{"formula": "CH2CHC(C)O* + O* -> CHCHC(C)O* + OH* on Ru (10-15)", "xc": "RPBE//rev-vdW-DF2", "activation energy relative to the separately adsorbed reactants [eV]": 2.03}
{"formula": "second transition state in the aqueous cleavage of the B-N bond of B(NH2)(OH)-NHB(NH2)2 (a cluster model of boron nitride) by HF with H3O⁺", "case": "3 further explicit waters, etchant at 1 mol/L, its parts already together, associative path; at this point: 3 H transfers", "xc": "ωB97M-V/SMD//B3LYP-D4", "WBI(B–N_leaving)": 0.81, "q_IAO(central B) [e]": 0.90, "IAO charge q(N) of the leaving atom [e]": -0.88}
{"formula": "slab of Si(001) with an otherwise unterminated 2×1 surface", "case": "band of the Ge-Cl stretch of Cl bonded to Ge (one mode per cell) at the reacting site before the step Cl* + H* → HCl(g) (at the two atoms of one dimer (Ge-Cl and Ge-H)), 2.4 nm² surface cell", "xc": "rev-vdW-DF2", "harmonic wavenumber [cm⁻¹]": 362}
{"formula": "Ti on Zr's site in free-standing monolayer 1T-ZrS2", "xc": "r2SCAN+rVV10", "q at E_F = E_VBM + E_g/2 [e]": 0.00}
{"formula": "displacement of 2 H2O from [Cu(H2O)6]²⁺(aq) by C6H4N3⁻(aq) to form [Cu(C6H4N3)(H2O)4]⁺(aq)", "case": "ligand, in any protonation state: benzotriazole", "xc": "PBE0-D3(BJ)/SMD//B3LYP-D4 with 12 explicit outer waters", "remark": "the same calculation in ωB97M-V/SMD missed its lab check; the method's mean absolute error on like measurements is 2.2 log units", "log10 of the complex formation constant at 25 °C": 8.6}
{"formula": "Cl substituted for Si at the (113) twin boundary in TiSi2 (C54 structure)", "case": "1.4 solute atoms per square nanometre, a-axis shortest, c-axis longest", "xc": "r2SCAN", "remark": "not checked against measurements", "E_seg (best site, relative to the matching site in bulk TiSi2, negative if bound) [eV]": -0.94}
{"formula": "the aqueous cleavage of the Si-C bond of Si(OH)3-CH3 (a cluster model of a low-k organosilicate) by water", "case": "3 further explicit waters, in pure water, a second alternative to the lowest path found, dissociative path", "xc": "r2SCAN-D4/SMD//B3LYP-D4", "remark": "this method missed its lab check", "effective activation Gibbs energy at 25 °C (maximum rise above the lowest preceding minimum, reactants included) [kJ/mol]": 181.8}
{"formula": "bare β-Si3N4(0001)", "case": "C atom (bonded to 3 H and N; 1.9 Å above the adsorbate-free surface's top heavy atom) of intact adsorbed SiMe3(NMe2), coverage 0.67 per nm²", "xc": "PBEsol ΔSCF on r2SCAN+rVV10 geometries", "remark": "its lab check passed, but had no case like this; the surface is metastable, as it has a lower form; at best metastable, as a reacted form is lower", "C 1s core ionization energy (relative to the vacuum level of the surface with no adsorbate, calibrated using one experimental peak) [eV]": 290.93}
{"formula": "an isolated pair of neutral Sc and W atoms", "case": "lowest electronic state found, relative to the separate atoms", "xc": "scalar-relativistic ωB97M-V", "remark": "not checked against measurements; lacks spin-orbit coupling, which matters here", "interatomic potential energy U(r) at r = 1 Å [eV]": 133.9, "interatomic potential energy U(r) at r = 1.1 Å [eV]": 82.87, "interatomic potential energy U(r) at r = 1.2 Å [eV]": 51.12, "interatomic potential energy U(r) at r = 1.3 Å [eV]": 30.82, "interatomic potential energy U(r) at r = 1.4 Å [eV]": 17.99, "interatomic potential energy U(r) at r = 1.5 Å [eV]": 10.07}
{"formula": "amorphous SiC:H with a hydrogen content of 42 at.% (simulation cell Si40C44H60)", "case": "one NH3 molecule, in the ring of 9 Si and 9 C atoms forming one cell's bottleneck, centred 1.17 Å from the nearest atom of the undisturbed network, closest approach 1.51 Å (H to H)", "xc": "r2SCAN+rVV10", "remark": "the glass is a bond-switching model; a lower path may be missing", "hop length [Å]": 5.7, "maximum net displacement of a glass atom in the jump over the barrier [Å]": 1.5, "barrier height of that single hop above the higher of its two minima, at coarser numerical settings [eV]": 0.13, "diffusion barrier of that individual hop from its more stable site, with coarser settings [eV]": 1.89}
{"formula": "B2 RuAl", "sg": "Pm-3m, cubic", "xc": "PBEsol + Boltzmann transport", "remark": "the same calculation in r2SCAN missed its lab check", "electron mean free path λ at 295 K, from the ρλ product and the phonon-limited resistivity [nm]": 8.57, "current-weighted electron mean free path at 295 K [nm]": 9.15}
{"formula": "amorphous In-Ga-Zn oxide (In:Ga:Zn = 4:2:3)", "case": "O atom (neighbours Zn at 1.93 Å (which has 4 O), Zn at 1.96 Å (5 O), In at 2.12 Å (5 O), Zn at 2.32 Å (5 O)), defect-free, quenched sample 4, 1 eV broadening, energy scale calibrated to ZnO's measured peak", "xc": "r2SCAN with half a core hole", "remark": "not checked against measurements; a learned potential made the glass", "O K-edge absorption cross section at the 1st of 2 peaks [Mb]": 1.09, "O K-edge XANES peak height (absolute cross section, 2nd of 2 peaks) [Mb]": 0.92}